Simulation summary

| formula | system | method | remark | nuclear quadrupole coupling constant C_Q of ⁶⁷Zn [MHz] |
|---|---|---|---|---|
| a-InZnO (In:Zn = 1:2) | Zn atom (bonded to 5 O; to 6 O without the defect; 2.36 Å from the defect) at an O vacancy holding one H (charge +1; as H on metal; the missing O was bonded to 4 Zn; nearest metals Zn at 1.8 Å, Zn at 1.8 Å, Zn at 2.0 Å, Zn at 2.4 Å and Zn at 3.1 Å) | LAK on r²SCAN geometries | such values missed their lab check; a learned potential made the glass | -24.2 |